Formula	Symmetry	System	Functional	Remark	Result
CoNiO2	P2/m	-3% biaxial strain in the (010) plane, other dimensions held	PBE	-	largest spin moment on one atom 2.365 μB; mean in-plane stress, positive in tension -15.29 GPa
NbTiAlC	P-6m2	-	PET-OMAD-S (machine-learned potential)	-	shear modulus (Hill average) 106.7 GPa; Young's modulus (Hill average) 257.6 GPa; highest zone-centre vibration of the computed cell 659.7 cm⁻¹; energy relative to the P-3m1 order -20.87 meV/atom; Poisson's ratio (Hill average) 0.207; longitudinal speed of sound in a polycrystal 7.340 km/s
ZrVSi₂	Pmc2₁	-	PBE	-	density of states within about 0.2 eV of the Fermi level 0.632 states/eV per atom
PbTiO2Se	Pmm2	-	SevenNet-0 (machine-learned potential)	without LO-TO splitting	highest zone-center phonon 813 cm-1
Al₄TeSeS₂	P3m1	-	r2SCAN+D3(BJ)	-	computed smallest direct gap 1.830 eV
Cd3SiS	P3m1	-	revPBE	-	density of states within about 0.2 eV of the Fermi level 0.419 states/eV per atom
B2 cobalt aluminide	Pm3̄m	at a pressure of 3 GPa	EAM (force field)	-	volume 11 Å³/atom
CSi5N8	I-4	-1.5% uniaxial strain along [001]	HSE06@PBE	-	computed smallest direct gap 4.066 eV
YBi₂	Cmce	+1.8% [001]/[100] shear strain	PBE	-	density of states within about 0.4 eV of the Fermi level 0.425 states/eV per atom; energy relative to the unstrained cell 0.356 meV/atom; shear stress 0.196 GPa
ordered In₀.₅Ga₁.₅O₃	R3	ε_[0001] = +1.5%, uniaxial	GFN1-xTB (tight binding)	-	uniaxial stress, positive in tension 2.173 GPa
Ni₃Au₃Sn₂	R3̄m	+1.5% (112̄0) biaxial strain, out-of-plane dimension fixed	r2SCAN	-	computed band gap 0.0 eV
MgLu₂S₄	Fd3̄m	+3.6% (001) biaxial strain, out-of-plane dimension fixed	PBEsol	doubtful	energy relative to the unstrained cell 26.19 meV/atom